Simulation summary

## Li2SnI4 in P-1, neutral Li interstitial, 35-atom cell
GGA-PBEsol results
maximum atomic displacement in the host lattice: 0.506 Å

## BaSr₂O₃ in Immm, no. 71, (100) surface plane, t_film = 5.5 Å
r2SCAN+D4 results
E_vac − E_CBM: 1.36 eV

## Ti4CuAl5 in P3m1, Cd substituting for Al (site 4 of 5), 1 in 20
GGA-PBEsol results
density of electronic states g(E) within roughly 0.4 eV on either side of the Fermi level: 0.789 states/eV per atom

## Ti₄PtZn, slab model of the (101) surface, ~9 Å thick
GGA-PBEsol results
unit cell dimension a: 3.095 Å
unit-cell edge length b: 10.25 Å
mean distance to the closest neighbouring atom: 2.651 Å
vertical distance between the top and bottom atoms: 7.590 Å

## chalcopyrite copper gallium sulfide, substitutional Pd impurity at the Cu site, 1 of 8 replaced
PBEsol+DMFT results
largest local d moment surviving at long times in the paramagnet: 0.025 μ_B
largest instantaneous d-shell magnetic moment: 0.448 μ_B

## LiBi in P4/mmm, no. 123, substitutional Ge impurity at the Bi site, 1 of 16 replaced
PET-OMat-S (machine-learned potential) results
substitution energy E_sub: 0.40 eV

## Ag2AlGaTe4 in I-4
GGA-PBEsol results
E_form: -0.26 eV atom⁻¹

## Ga2Al2P3As in P1, neutral As-on-P antisite (site 5 of 6), 32-atom cell
mTASK results
calculated max. energy gap near E_F: 2.459 eV
calculated energy gap between occupied and unoccupied states: 2.459 eV

## ScV2 in I4/mmm, (110) surface, 9.0 Å film
GGA-PBEsol results
surface energy σ: 2.09 J m-2

## delafossite CuAlO2 in R-3m, Ta substituting for Cu, 11.1% Ta
r²SCAN results
remark: doubtful
largest on-site spin moment: 0.580 μ_B

## YB in R3̄m, no. 166, substitutional Cl impurity at the B site, 1 of 14 replaced
r2SCAN+SOC results
density of electronic states g(E) within roughly 0.4 eV on either side of the Fermi level: 0.597 states/eV per atom

## MgCd₂Se₃ in Imm2, no. 44, (010) surface plane, t_film = 12.8 Å
PET-OMat-S (machine-learned potential) results
surface energy σ: 0.28 J m-2

## Nb₄VRu in P4/mmm, no. 123, (110) surface plane, t_film = 11.2 Å
BLYP results
remark: doubtful: it includes the strain energy of another functional's geometry
surface energy σ: 1.71 J m-2

## Pd2Ge in P31m
HISS results
density of electronic states g(E) within roughly 0.4 eV on either side of the Fermi level: 0.169 states/eV per atom

## ordered Ga₀.₂Al₀.₈N in I4̄, no. 82
TASK results
remark: doubtful
harmonic mean of the directional hole effective masses: 0.678 m₀

## Ba₄La₃YTe₈ in R3̄m, no. 166, neutral Te vacancy (next to 3 Ba and 3 La), relative to the pure elements, supercell of 32 atoms
GGA-PBEsol results
ΔE_f: 4.13 eV

## ordered Ta₀.₅Nb₀.₅NiSi in Pmn2₁, no. 31
TM results
remark: doubtful: it includes the strain energy of another functional's geometry
E_form: -0.82 eV atom⁻¹

## VPd in P4/mmm, (110) surface, 9.4 Å film
GGA-PBEsol results
workfunction: 4.49 eV

## Ti8Mo4Ni3Rh in Pm-3m
r²SCAN results
E_form: -0.35 eV atom⁻¹

## In₂Al₅P₂As₅ in R3m, no. 160
GGA-PBEsol results
C13: 38.28 GPa
C33: 136.6 GPa
C44: 31.60 GPa
Poisson's ratio from the Hill-averaged bulk and shear moduli: 0.279
Vickers hardness (empirical model): 5.508 GPa

## Co₃Pd in P4/mmm, no. 123, neutral Co vacancy (next to 8 Co and 4 Pd), 32 atoms per supercell
HSE results
remark: doubtful: the run may have ended in a false, metastable or unconverged electronic or spin state
net spin magnetic moment per cell: 50.07 μ_B
largest on-site spin moment: 2.316 μ_B

## SrMg₂P₂O₈ in P3̄, no. 147, (101̄1) surface plane, t_film = 3.9 Å
HSE results
calculated lowest direct bandgap: 5.630 eV

## Ca₂RhZn₃ in R3̄m, no. 166, neutral Zn vacancy, relative to the pure elements, supercell of 24 atoms
HSE results
remark: doubtful: it includes the strain energy of another functional's geometry
ΔE_f: 1.20 eV

## MgHf2S4 in C2/m, (001) surface, 16.4 Å film
r²SCAN results
mean distance to the closest neighbouring atom: 2.469 Å
film thickness t from the outermost nuclear positions: 16.28 Å
shortest interatomic distance d_min: 2.298 Å

## Zr₃Ga₃Al in C2/m, no. 12, (001) surface plane, t_film = 12.6 Å
r2SCAN+D3(BJ)-ATM results
calculated energy band gap: 0.00 eV

## W2Ir9Pt in P4/mmm, neutral W-on-Ir antisite (site 3 of 4), 48-atom cell, from the pure elements
GGA-PBEsol results
ΔE_f: 0.40 eV

## CoAs₂O₆ in P3̄1m, no. 162, (101̄1) surface plane, t_film = 6.1 Å
HSE results
remark: not the ground state
magnetization M: 0.33 μB per atom

## Mg₂VO₄ in Fd3̄m, no. 227, substitutional Au impurity at the vanadium site, 1 of 4 replaced
PBEsol+DMFT results
largest local d moment surviving at long times in the paramagnet: 1.854 μ_B
largest instantaneous d-shell magnetic moment: 2.200 μ_B

## Hf₂CBi in P6₃/mmc, no. 194
HSE results
calculated energy band gap: 0.00 eV

## In2GaAl3Sb6 in Pmm2, neutral Al vacancy (site 2 of 2), 48-atom cell, from the pure elements
r2SCAN+rVV10 results
remark: doubtful
ΔE_f: 2.62 eV

## IrNi₃B₂, slab model of the (100) surface, roughly 11 Å in thickness, a {111} face of the cubic parent, outermost iridium substituted with rhodium
GGA-PBEsol results
density of electronic states g(E) within roughly 0.2 eV on either side of the Fermi level: 0.530 states/eV per atom

## Y₈SiAs₄S₃ in R3̄m, no. 166, substitutional Bi impurity at the As site (site 1 of 2), 1 of 8 replaced
r²SCAN results
substitution energy E_sub: 1.94 eV